Computed values

Q: What does LDA give for the (100) surface of NbWO4 [Cmmm] (6.9 Å film)?
A: The surface energy per unit area is 1.7 J/m².

Task: estimate the PBE result for the (100) surface of h-TiAl2 (film 3.9 angstroms in thickness) (remark: doubtful: it includes the strain energy of another functional's geometry).
Answer: surface energy per unit area 1.8 J/m²

Task: estimate the SevenNet-0+D3(BJ) (machine-learned potential) result for the (100) surface of YNbO4 [P21] (film 10.2 angstroms in thickness).
Answer: surface energy per unit area 1.2 J/m²

Task: estimate the r²SCAN result for the (11-20) surface of δ-WN [P-6m2] (film 10.0 angstroms in thickness) (remark: doubtful: it includes the strain energy of another functional's geometry).
Answer: surface energy per unit area 1.9 J/m²

Task: estimate the PBEsol result for the (010) surface of InAlN2 [Cm] (6.6 Å film).
Answer: surface energy per unit area 1.7 J/m²

Q: What does PBEsol give for the (111) surface of AuCu3-type ScIn3 [Pm-3m] (12.9 Å film)?
A: The surface energy per unit area is 0.7 J/m².

Task: estimate the WC result for the (100) surface of β-Ga2O3 (film 18.2 angstroms in thickness) (remark: doubtful: it includes the strain energy of another functional's geometry).
Answer: surface energy per unit area 0.7 J/m²

Task: estimate the PBE result for the (100) surface of ZrTiGe2Si2 [C2] (film 4.4 angstroms in thickness) (remark: doubtful: it includes the strain energy of another functional's geometry).
Answer: surface energy per unit area 1.2 J/m²

Task: estimate the r²SCAN result for the (111) surface of cubic BaCl2 [Fm-3m] (8.5 Å film).
Answer: surface energy per unit area 0.2 J/m²

Q: What does PBE give for the (010) surface of cotunnite (PbCl2) [Pnma] (9.0 Å film) (remark: doubtful: it includes the strain energy of another functional's geometry)?
A: The surface energy per unit area is 0.1 J/m².

Q: What does r²SCAN+SOC give for the (11-20) surface of SnGeSeTe [R3m] (film 4.2 angstroms in thickness) (remark: doubtful: it includes the strain energy of another functional's geometry)?
A: The surface energy per unit area is 0.2 J/m².

Task: estimate the PBE result for the (110) surface of CsCl-type CsI (film 16.5 angstroms in thickness).
Answer: surface energy per unit area 0.1 J/m²

Q: What does PBEsol give for the (110) surface of rock-salt ScN [Fm-3m] (14.2 Å film)?
A: The surface energy per unit area is 2.9 J/m².

Q: What does r²SCAN give for the (100) surface of Hf3Ge2 [P4/mbm] (film 14.2 angstroms in thickness) (remark: doubtful: it includes the strain energy of another functional's geometry)?
A: The surface energy per unit area is 2.3 J/m².

Q: What does PET-OMAD-S (machine-learned potential) give for the (11-20) surface of AuAg [R-3m] (film 4.4 angstroms in thickness)?
A: The surface energy per unit area is 1.3 J/m².

Q: What does PET-OMat-S (machine-learned potential) give for the (110) surface of NbFeSb half-Heusler (film 4.2 angstroms in thickness)?
A: The surface energy per unit area is 1.7 J/m².